Computed values

Si on C's site near the interface of SiO2 on 4H-SiC(11-20), 2.0 Å into the 4H-SiC from interface 1, at a site bonded to 4 Si / HSE06 hybrid DFT (remark: one site in one model) / total spin moment in charge state -2: 0.00 μ_B / d(Si–Si), shortest bond of the Si atom, q = -2: 2.181 angstrom / IAO charge of the Si atom, charge state -2: -0.35 e
interstitial Si near the interface of HfO2/SiO2 on Si(001), 2.6 Å into the amorphous SiO2 from interface 1, the upper (001) face of Si against SiO2, bonded to 2 O at charge +2, bonded to 1 O + 2 Si at charge -2 / HSE06 hybrid DFT (remark: one site in one model; its depth differs with its charge) / total spin moment in charge state +2: 0.00 μ_B / nearest-neighbor distance of the Si atom, to O, charge state +2: 1.796 angstrom / IAO charge of the Si atom, charge state +2: 0.88 e